First-principles data

Compound  Space group  Theory  Magnetic moment [μB per atom]
Mn2STe  R-3m  SCAN  0.00